Calculated properties

At the PBE0-D3(BJ) level, gaseous IrCp(CO)(SMe2) shows a d<sub>min</sub>(Ir-C), central atom to ligand of 1.809 angstrom, a max. Ir-C bond length (central atom to ligand) of 2.289 angstrom, a r(Ir-S) between the central atom and the ligand of 2.249 angstrom, an intrinsic atomic orbital charge on the central Ir of 0.42 e and a Bader partial charge on the Ir centre of 0.38 e.